Calculated properties

AgAu₄Sn (F4̄3m, cubic) / PBEsol / density of states within about 0.4 eV of the Fermi level 0.468 states/eV per atom / highest zone-centre vibration of the computed cell 227.1 cm⁻¹
Pb₃C₂Ge (Cm, monoclinic) / r2SCAN / density of states within about 0.4 eV of the Fermi level 0.163 states/eV per atom
Sc₃Co₂Ni (P4/mmm, tetragonal) / r2SCAN+rVV10 / density of states within about 0.4 eV of the Fermi level 0.404 states/eV per atom / spin polarisation near the Fermi level 26.83 % / largest spin moment on one atom 1.151 μB
Co2Ni3Ag (P4/mmm) / PBEsol / density of states within about 0.4 eV of the Fermi level 1.065 states/eV per atom / spin polarisation near the Fermi level -66.61 % / highest zone-centre vibration of the computed cell 282.7 cm⁻¹ / largest spin moment on one atom 1.742 μB